Calculated properties

Formula & Space group & Functional & Result \\
\hline
Cd$_2$BeTe$_3$ & P2$_1$/c & HSE06 & p-type Fermi surface complexity factor calculated with the HSE06 hybrid functional 1.0; minimum effective mass of holes over all directions at the HSE06 level 0.46 m₀; largest eigenvalue of the HSE06 hole effective mass tensor 0.85 m₀; minimum vertical separation between the two highest valence bands near the VBM (HSE06) 0.02 eV; assured hole Fermi surface complexity factor (HSE06) 1.0; assured hole density-of-states effective mass (HSE06) 0.64 m₀ \\
SrMgSbCl & P6$_3$mc & HSE06 & p-type Fermi surface complexity factor calculated with the HSE06 hybrid functional 1.8; minimum effective mass of holes over all directions at the HSE06 level 0.29 m₀; largest eigenvalue of the HSE06 hole effective mass tensor 4.16 m₀; minimum vertical separation between the two highest valence bands near the VBM (HSE06) 0.00 eV; assured hole Fermi surface complexity factor (HSE06) 1.8; assured hole density-of-states effective mass (HSE06) 0.61 m₀ \\
Tl$_4$In$_3$AlS$_8$ & P4/nbm & HSE06 & p-type Fermi surface complexity factor calculated with the HSE06 hybrid functional 1.9; minimum effective mass of holes over all directions at the HSE06 level 0.40 m₀; largest eigenvalue of the HSE06 hole effective mass tensor 11.23 m₀; minimum vertical separation between the two highest valence bands near the VBM (HSE06) 0.10 eV; assured hole Fermi surface complexity factor (HSE06) 1.9; assured hole density-of-states effective mass (HSE06) 0.89 m₀ \\
ZnBe3Se4 & I-42m & HSE06 & p-type Fermi surface complexity factor calculated with the HSE06 hybrid functional 0.9; minimum effective mass of holes over all directions at the HSE06 level 0.60 m₀; largest eigenvalue of the HSE06 hole effective mass tensor 0.67 m₀; minimum vertical separation between the two highest valence bands near the VBM (HSE06) 0.04 eV; assured hole Fermi surface complexity factor (HSE06) 0.9; assured hole density-of-states effective mass (HSE06) 0.59 m₀ \\
Mg6ZnAlSbTe7 & Pmn21 & HSE06 & p-type Fermi surface complexity factor calculated with the HSE06 hybrid functional 1.3; minimum effective mass of holes over all directions at the HSE06 level 0.17 m₀; minimum vertical separation between the two highest valence bands near the VBM (HSE06) 0.11 eV; assured hole Fermi surface complexity factor (HSE06) 1.3; assured hole density-of-states effective mass (HSE06) 0.46 m₀ \\
PbI$_2$ & I4$_1$/amd & HSE06 & p-type Fermi surface complexity factor calculated with the HSE06 hybrid functional 5.8; minimum effective mass of holes over all directions at the HSE06 level 0.24 m₀; largest eigenvalue of the HSE06 hole effective mass tensor 2.45 m₀; minimum vertical separation between the two highest valence bands near the VBM (HSE06) 0.00 eV; assured hole Fermi surface complexity factor (HSE06) 5.8; assured hole density-of-states effective mass (HSE06) 1.11 m₀ \\
MgBe$_3$Se$_4$ & Amm2 & HSE06 & p-type Fermi surface complexity factor calculated with the HSE06 hybrid functional 1.3; minimum effective mass of holes over all directions at the HSE06 level 0.32 m₀; largest eigenvalue of the HSE06 hole effective mass tensor 2.37 m₀; minimum vertical separation between the two highest valence bands near the VBM (HSE06) 0.09 eV; assured hole Fermi surface complexity factor (HSE06) 1.3; assured hole density-of-states effective mass (HSE06) 0.78 m₀ \\
Ag$_2$BeGeSe$_4$ & I$\bar{4}$ & HSE06 & p-type Fermi surface complexity factor calculated with the HSE06 hybrid functional 1.2; minimum effective mass of holes over all directions at the HSE06 level 0.43 m₀; largest eigenvalue of the HSE06 hole effective mass tensor 0.73 m₀; minimum vertical separation between the two highest valence bands near the VBM (HSE06) 0.20 eV; assured hole Fermi surface complexity factor (HSE06) 1.2; assured hole density-of-states effective mass (HSE06) 0.67 m₀ \\
Cu2CdSnSe2S2 & C2 & HSE06 & p-type Fermi surface complexity factor calculated with the HSE06 hybrid functional 1.3; minimum effective mass of holes over all directions at the HSE06 level 0.75 m₀; largest eigenvalue of the HSE06 hole effective mass tensor 1.04 m₀; minimum vertical separation between the two highest valence bands near the VBM (HSE06) 0.02 eV; assured hole Fermi surface complexity factor (HSE06) 1.3; assured hole density-of-states effective mass (HSE06) 1.03 m₀ \\
Mg$_{23}$ZnSb$_4$As$_4$N$_8$ & Pmm2 & HSE06 & p-type Fermi surface complexity factor calculated with the HSE06 hybrid functional 1.3; minimum effective mass of holes over all directions at the HSE06 level 0.13 m₀; largest eigenvalue of the HSE06 hole effective mass tensor 0.72 m₀; minimum vertical separation between the two highest valence bands near the VBM (HSE06) 0.07 eV; assured hole Fermi surface complexity factor (HSE06) 1.3; assured hole density-of-states effective mass (HSE06) 0.34 m₀ \\
CaMgTe2 & R-3m & HSE06 & p-type Fermi surface complexity factor calculated with the HSE06 hybrid functional 1.0; minimum effective mass of holes over all directions at the HSE06 level 0.39 m₀; largest eigenvalue of the HSE06 hole effective mass tensor 0.75 m₀; minimum vertical separation between the two highest valence bands near the VBM (HSE06) 0.00 eV; assured hole Fermi surface complexity factor (HSE06) 1.0; assured hole density-of-states effective mass (HSE06) 0.59 m₀ \\
ZnBeS$_2$ & I$\bar{4}$2d & HSE06 & p-type Fermi surface complexity factor calculated with the HSE06 hybrid functional 1.7; minimum effective mass of holes over all directions at the HSE06 level 0.79 m₀; largest eigenvalue of the HSE06 hole effective mass tensor 0.85 m₀; minimum vertical separation between the two highest valence bands near the VBM (HSE06) 0.01 eV; assured hole Fermi surface complexity factor (HSE06) 1.7; assured hole density-of-states effective mass (HSE06) 1.16 m₀ \\
Cu3Ga3Si5P8S4 & C2 & HSE06 & p-type Fermi surface complexity factor calculated with the HSE06 hybrid functional 3.6; minimum effective mass of holes over all directions at the HSE06 level 0.22 m₀; largest eigenvalue of the HSE06 hole effective mass tensor 12.54 m₀; minimum vertical separation between the two highest valence bands near the VBM (HSE06) 0.07 eV; assured hole Fermi surface complexity factor (HSE06) 3.6; assured hole density-of-states effective mass (HSE06) 1.15 m₀ \\
In$_2$AlP$_3$ & Imm2 & HSE06 & p-type Fermi surface complexity factor calculated with the HSE06 hybrid functional 1.6; minimum effective mass of holes over all directions at the HSE06 level 0.24 m₀; largest eigenvalue of the HSE06 hole effective mass tensor 1.60 m₀; minimum vertical separation between the two highest valence bands near the VBM (HSE06) 0.03 eV; assured hole Fermi surface complexity factor (HSE06) 1.6; assured hole density-of-states effective mass (HSE06) 0.63 m₀ \\